Q: What does PBE give for Ge$_3$Hf$_3$N$_8$ [#9]?
A: The avg. NN distance at the Hf site (4 neighbors) is 2.055 angstrom.

Task: estimate the PBE result for GeHfO$_4$ [#4].
Answer: avg. NN distance at the Hf site (4 neighbors) 1.951 angstrom